{"compound": "titanium nitride bromide", "space_group": "R-3m", "method": "DFT (LDA)", "CBM effective mass [m₀]": 1.34}
{"compound": "C6H4BCl3N2Te", "space_group": "C2/m", "system": "on the lattice of C6H4BCl3N2Se", "method": "r2SCAN+D3(BJ)", "CBM effective mass [m₀]": 1.90}
{"compound": "C1 S14", "space_group": "R-3m", "system": "1.5 GPa", "method": "r2SCAN+D3(BJ)", "remark": "doubtful", "CBM effective mass [m₀]": 0.53}
{"compound": "Pb4MgSe3Te2", "space_group": "R-3m", "method": "DFT-HSE06", "CBM effective mass [m₀]": 0.21}
{"compound": "brookite TiO2", "space_group": "Pbca", "system": "+1.5% uniaxial strain along [100]", "measured": "unstrained TiO2 (anatase, I41/amd): electron mass 1 m_e (approximate)", "method": "DFT-r2SCAN", "CBM effective mass [m₀]": 1.28}
{"compound": "indium(III) fluoride", "space_group": "R-3c", "system": "-3% (0001) biaxial strain, out-of-plane dimension fixed", "method": "DFT (LDA)", "CBM effective mass [m₀]": 0.58}
{"compound": "C18H16N2O4", "space_group": "P-1", "system": "biaxially strained by -1% in the (100) plane", "method": "rVV10", "remark": "doubtful", "CBM effective mass [m₀]": 3.01}
{"compound": "Al1 Ga2 P1 Se3", "space_group": "Cm", "system": "using the Ga2AlAsSe3 cell parameters", "method": "DFT-r2SCAN", "CBM effective mass [m₀]": 0.15}